| Formula | Space group | Method | Crystallographic density D_x [g/cc] | Decomposition energy (negative if stable) [meV per atom] |
|---|---|---|---|---|
| Sr3BiN | Pm-3m | r2SCAN | 5.64 | -165 |